## bare Cu(111), reaction [C6H13S]* + Hf(NMe2)4 → NMe2* + [C6H13S]Hf(NMe2)3 (Hf(NMe2)4 = tetrakis(dimethylamido)hafnium) at a full inhibitor layer of hexanethiol (bound by HexSH → C6H13S* + ½ H2; 6.1 per nm²), less one molecule per cell,, 1.48 nm² cell, gas at 10 Pa
transition-state theory on rev-vdW-DF2//r²SCAN+rVV10 results
remark: not checked against measurements; from a constrained structure, not a true saddle; with estimated vibrations
log10 of the rate constant of the reaction from the adsorbed state in s⁻¹ (250 °C): -48.2

## Nb(110) with 3.3 Br per nm² on its terrace, etch step *NbBr4 + *Br → NbBr5(g) (the Nb is an adatom, and takes Br from the terrace), 1.23 nm² cell
r²SCAN+rVV10 results
zero-point correction to the reaction energy (to the separated products): -0.03 eV

## pair of neutral Al and Cl atoms in vacuum, lowest electronic state found, head-on collision, vs. center-of-mass energy
scalar-relativistic PBE0 results
remark: not checked against measurements
distance of closest approach (at 1000 eV): 0.413 Å
distance of closest approach (at 3000 eV): 0.2491 Å

## indium gallium oxide (amorphous, 1 In per 2 Ga), Ga atom (bonded to 5 O; 3.95 Å from the defect) at an O vacancy (charge 0; the missing O was bonded to 2 In and 2 Ga; nearest metals Ga at 1.5 Å, In at 1.9 Å, In at 2.3 Å, Ga at 2.5 Å and Ga at 3.4 Å)
r²SCAN results
remark: such values missed their lab check; a learned potential made the glass
quadrupole coupling C_Q of ⁷¹Ga: 14.1 MHz
field-gradient asymmetry η: 0.27

## Mg-doped wurtzite ZnO with Mg on 25% of cation sites, filling adjacent (0001) planes one after another, relaxed lattice, Zn36Mg12O48 simulation cell, single ferroelectric domain
r²SCAN+rVV10 results
remark: this method missed its lab check
piezoelectric constant d33: 14.3 pm/V
piezoelectric constant d31: -6.6 pm/V
piezoelectric constant d15: -12.3 pm/V
piezoelectric constant d33,f of a clamped film (along c): 7.04 pm/V

## alpha-quartz SiO2 in P3221, Ga on Si's site next to interstitial H, charge -1, spin 1/2, about C1 symmetry, nucleus: Si with 4 O at 1.57 to 1.63 Å, 3.23 Å from the atom with the most spin
HSE results
remark: this charge is never the stable one; the isotropic part lacks core polarization
isotropic ²⁹Si hyperfine coupling a: -15.4 MHz
axial ²⁹Si hyperfine coupling b (A∥ = a + 2b): -1.38 MHz

## zinc-blende SiGe in F-43m, #216, vacancy-C pair (V(Si)–C(Si)), an ordered alloy, charge +1, spin 1/2, about Cs symmetry, nucleus: Ge with 1 C at 2.07 Å and 2 Si at 2.47 Å, with the most spin
PBEsol on HSE06 geometries results
remark: sensitive to the k-mesh
net spin on the atom (in its Voronoi cell): 0.235 electrons

## gaseous CdO⁻, doublet, anion of: cadmium monoxide
ωB97X-D3(BJ) results
Hirshfeld charge on the Cd atom: -0.30 e
Hirshfeld charge on the O atom: -0.70 e
Hirshfeld spin population on the Cd atom: 0.36
Hirshfeld spin population on the O atom: 0.64

## a-InGaZnO (In:Ga:Zn = 10:1:1), In atom (bonded to 6 O at 2.13 to 2.28 Å), defect-free quenched configuration #3
r²SCAN results
remark: such values missed their lab check, which had only other elements; a learned potential made the glass
quadrupole coupling C_Q of ¹¹⁵In: 83 MHz
field-gradient asymmetry η: 0.41

## Ru(0001) with a quarter monolayer of atomic oxygen adsorbed at hcp hollows in a (2×2) arrangement, C atom (bonded to 2 H, C and Ru, and to Ru of the surface) of intact adsorbed (2,4-dimethylpentadienyl)(ethylcyclopentadienyl)ruthenium, θ = 0.99 nm⁻²
PBEsol ΔSCF on r²SCAN+rVV10 geometries results
remark: its lab check passed, but had no case like this
core-level C 1s binding energy (from the Fermi level, calibrated to one measured line): 284.14 eV

## diamond cubic Si in Fd-3m, Re on Si's site, in its lowest form at each charge
HSE results
transition level above valence band (+1/0): 0.03 eV
pressure coefficient of the transition level's height above the valence band (+1/0): -9 meV/GPa
pressure coefficient of the transition level's depth below the conduction band (+1/0): -8 meV/GPa
measured: Si (Fd-3m): defect level below the conduction band 0.35 eV (single crystal, for Re, donor, DLTS)

## the aqueous cleavage of the Si-H bond of SiF3-H by F⁻, 3 further explicit waters, etchant at 1 mol/L, associative path
PBE0-D3(BJ)/SMD//B3LYP-D4 results
remark: this method missed its lab check; the change with temperature is unreliable
log10 of the Eyring rate per bond in s⁻¹ (80 °C, 1 mol/L of etchant): 2.6

## second transition state in the aqueous cleavage of the Si-H bond of Si(OH)3-H by water, 3 further explicit waters, in pure water, associative path; at this point: Si-H breaks and H transfer
B3LYP-D4/C-PCM results
Si-H distance (bond to the leaving group): 1.715 Å
magnitude of the imaginary frequency: 737 cm-1

## gas-phase ion-pair formation e⁻ + HfCp2Br2 → HfCp2Br⁺ + Br⁻ + e⁻
B2GP-PLYP-D3(BJ)//ωB97X-D3(BJ) results
remark: not checked against measurements
thermochemical threshold energy at 0 K: 6.72 eV

## lanthanum and gadolinium co-doped monoclinic ZrO2 (P21/c) on 3.12% and 3.12% of cation sites respectively, with 1.56% of O sites vacant for charge compensation, no applied stress, one SQS realization with cell contents Zr30LaGdO63
HSE results
remark: not checked against measurements
shortest edge of the pseudocubic cell: 5.175 Å
middle edge of the pseudocubic cell: 5.226 Å
longest edge of the pseudocubic cell: 5.347 Å

## Rh in Fm-3m, cleavage through a sheet of Be on Rh sites in the (111) plane, 4.0 Be per nm² or 1 per 4 primitive cells of the plane, neutral cell, cut between atomic planes 2.19 Å apart
r²SCAN results
remark: this method missed its lab check
change in the relaxed work of separation per Be atom (its segregation energy from the crystal to the new surface, negative if it embrittles): -0.08 eV
relative change in the relaxed work of separation (from the pure crystal's): -1.1 %

## loss of F⁻ from MoF6 on gas-phase electron attachment to leave neutral MoF5
ωB97M-V//ωB97X-D3(BJ) results
remark: not checked against measurements
thermochemical threshold energy at 0 K: 0.21 eV

## single Sb adatom on monolayer h-BN, unreacted adsorbed state
r²SCAN+rVV10 results
remark: this method missed its lab check
binding energy against the free atom (positive if bound): 0.17 eV

## polar o-ZrO2 with 6.25% of the cations replaced by Ti, film orientation (001), biaxial strain -2%, alloy model: one Zr30Ti2O64 SQS, domain state: single, tensor axes: 1 = long axis, 3 = P direction from the fluorite reference
DFT-LDA results
remark: not checked against measurements
elastic constant C11: 458 GPa
elastic constant C22: 396 GPa
elastic constant C33: 406 GPa
elastic constant C23: 151 GPa
elastic constant C13: 148 GPa
elastic constant C12: 209 GPa

## interstitial O2 in a-InGaZnO with In:Ga:Zn = 5:1:3
DD-PBE0 results
remark: a learned potential made the glass; not checked against measurements, and a related check on crystals missed
standard deviation over sites beside voids of the transition level (0/-1): 0.33 eV
standard deviation over sites beside voids of the transition level (-1/-2): 0.30 eV

## amorphous SiOCN with 11% H (modelled as Si40O40N18C10H14), one Kr atom, at one cell's lowest site, centred 2.99 Å from the nearest atom of the undisturbed glass, closest contact Kr to H 3.00 Å
PBE0-D3(BJ) on r²SCAN+rVV10 geometries results
remark: not checked against measurements; the glass is a bond-switching model
solution energy (from the free gas, negative if bound): -0.33 eV

## reaction PtSi(s) + Pt(CH3)3Cp(g) → Pt2Si(s) + 9/2 C(s) + 7/2 CH4(g)
optB88-vdW//rev-vdW-DF2 results
remark: this method missed its lab check, putting depositions too far uphill
electronic reaction energy: -5.72 eV
reaction free energy with each gas at 1 bar (200 °C): -7.01 eV
reaction free energy with each gas at 1 bar (300 °C): -7.25 eV
reaction free energy with each gas at 1 bar (400 °C): -7.49 eV

## amorphous HfO2, reaction Hf-O + H2O → Hf-OH + H-O of one molecule with one Hf-O bond, mean over 3 typical bonds
r²SCAN on r²SCAN+rVV10 geometries results
remark: barely checked against measurements; a learned potential made the glass; probably about 0.2 eV too low, to judge by coupled cluster on molecules; the search is unsure in glasses with a metal; many such bonds gave no path; at some sites the attacked bond doesn't fully break; at some sites it includes a lasting rearrangement of the glass; at some sites a higher saddle may lie on the way
transition-state energy (relative to the free gas and the empty glass): 2.23 eV

## monoclinic gallium sesquioxide, C-C pair (C(O)–C(O)), q = -1, S = 1/2, O site (3 Ga neighbors, mean distance 1.87 Å) and O site (3 Ga neighbors, mean distance 1.87 Å), near-C2h symmetry
r²SCAN on HSE06 geometries results
net spin on all the C atoms: 0.55 electrons
net spin on all the Ga atoms: 0.27 electrons
net spin on all the O atoms: 0.17 electrons